crystal  symmetry  case  method  remark  result
gas-phase reaction MnCp(CO)2(thf) → MnCp(CO)(thf) + CO  -  thf: tetrahydrofuran  PBE0-D3(BJ)  -  R(Mn-C_LG) in the reactant, LG = leaving group 1.763 Å; Σ(Wiberg-Mayer bond orders) to the leaving ligand 1.12; k_rel (relaxed force constant) of the bond undergoing dissociation 336 N/m; q_Bader(leaving ligand) in the reactant -0.34 e; unrelaxed electronic dissociation energy 268 kJ mol⁻¹
bond-breaking step that turns adsorbed CH2CNHC into adsorbed CH2CNC plus hydrogen adatom on Co/Si-terminated CoSi(100)  -  -  rev-vdW-DF2  this method missed its lab check  energy barrier for the surface reaction from the adsorbed initial state 1.42 eV
O-enriched TiN(001)/monoclinic HfO2(010)/TiN(001) heterostructure (O excess of 7.5 nm⁻²)  -  Hf atom (bonded to 1 F at 2.02 Å and 5 O at 2.02 to 2.19 Å; bonded to the added F; 3.1 Å into the monoclinic HfO2(010) from the electrode's outer plane) at F on O's site (1.6 Å into the monoclinic HfO2(010) from the electrode's outer plane) in a stack  LAK ΔSCF on r2SCAN geometries  atoms' shifts narrowly missed their lab check; one small model of the interface; the oxide's binding energies are probably too high  shift in Hf 4f core-electron binding energy (CEBE) on going from HfF4 gas (vacuum-level zero) to the solid (Fermi-level zero) -8.30 eV
GaN  #186  wurtzite, equibiaxial tensile strain in the (10-10) plane, out-of-plane stress relaxed  HSE06 on r2SCAN geometries  not checked against measurements; in r2SCAN an instability sets in before the peak  ideal biaxial strength estimated at the r2SCAN peak strain 34.2 GPa
reaction [HfCl5(H2O)]⁻ + Cl⁻ ⇌ [HfCl6]²⁻ + H2O in aqueous solution  -  -  r2SCAN-D4/SMD//B3LYP-D4 with 12 explicit outer waters  the same calculation in ωB97M-V/SMD missed its lab check; the method's mean absolute error on like measurements is 1.9 log units  log₁₀ K_bind (25 °C) -8.2
the first transition state in the aqueous oxidation of the Si-Si bond of Si(SiH3)F2-SiH3 (a cluster model of silicon) by H2O2  -  3 further explicit waters, etchant at 1 mol/L, multistep oxidation; at this point: Si-O forms and H transfer  B3LYP-D4/C-PCM  -  Si–Si distance to the leaving group 2.362 Å; imaginary frequency magnitude 347 1/cm; Si···O distance for the bond being formed 1.916 Å; attack angle relative to the bond to the leaving group 87 degrees
adsorbate-free CoO(100)  -  ligand transfer O* + SF4 → O-SF3* + F*, which hands F to a top Co atom (originally bonded to 5 O), 1.42 nm² supercell  transition-state theory on rev-vdW-DF2//r2SCAN+rVV10  not checked against measurements; a higher saddle may lie on the way; a surface atom is also pulled from its site  log10 of the rate constant (s⁻¹) from the adsorbed state at 150 °C -0.8; log10 of the rate constant (s⁻¹) from the adsorbed state at 250 °C 1.8; log10 of the rate constant (s⁻¹) from the adsorbed state at 350 °C 3.6
I⁻ formation from gaseous CHBrI by electron-induced ion-pair dissociation, leaving CHBr⁺  -  -  B2GP-PLYP-D3(BJ)//ωB97X-D3(BJ)  not checked against measurements  thermodynamic threshold energy at 0 K 8.39 eV
amorphous indium gallium zinc oxide with an atomic ratio of In:Ga:Zn = 3:1:1  -  O atom (bonded to 2 In and 1 Ga; 2.78 Å from the defect) at interstitial H (charge +1; as a hydroxyl; nearest metals Zn at 2.4 Å, In at 2.6 Å, Ga at 2.7 Å, In at 3.1 Å and In at 3.1 Å)  HSE06 on r2SCAN geometries  such values missed their lab check; a learned potential made the glass  ¹⁷O QCC (C_Q) 3.67 MHz
polar o-ZrO2 with 6.25% of the cations replaced by Y and 1.56% of the O sites left vacant as compensation  -  epitaxial constraint: polar phase (001), biaxial strain +2%, orientation of lowest energy for this phase, 1 SQS, Zr30Y2O63  DFT-LDA  not checked against measurements  min(apc, bpc, cpc) 4.964 Å; intermediate pseudocubic lattice parameter 5.132 Å; max(apc, bpc, cpc) 5.325 Å
gas-phase reaction Se(NEt2)2 + NH3 → Se(NH2)(NEt2) + HNEt2  -  -  r2SCAN-D4//ωB97M-V  not checked against measurements; the barrier from the reactants' complex may be much higher  enthalpy of activation, ΔH‡, at T = 298 K for a single step, with separated reactants as the zero of enthalpy 115.5 kJ mol⁻¹
the aqueous cleavage of the Ge-Ge bond of GeH2(GeH3)-GeH3 (a cluster model of germanium) by NH2O⁻  -  3 further explicit waters, etchant at 1 mol/L, direct path with no adduct  B3LYP-D4/C-PCM  this method missed its lab check; ωB97M-V's barriers for Ge and SiGe are far above those from measured etch rates  Gibbs free energy rise ΔG (25 °C, between the two barrier-defining points of ωB97M-V) 123.4 kJ mol⁻¹